First-principles data

[r2SCAN meta-GGA] amorphous InGaZnO4 of low density (5.24 g/cm³), O atom (bonded to 1 In, 1 Ga and 2 Zn at 1.90 to 2.33 Å), defect-free, quenched sample 2 (remark: such values missed their lab check; a learned potential made the glass): ¹⁷O C_Q = 1.59 MHz, EFG tensor asymmetry = 0.89